tetragonal thorium nitride bromide (space group P4/nmm), H interstitial, in the growth that favours it most by r2SCAN+rVV10 with HSE06 band edges → formation energy with the Fermi level at midgap 1.30 eV